Calculated properties

DFT (r2SCAN) run on Hf1 Ir4 Sn6 (space group I-42m) finished: reflectance dip wavelength = 580 nm, dip reflectance = 37 %